First-principles data

- orthorhombic La2PtSi [Amm2]: DFT (r2SCAN) incompressibility 71 GPa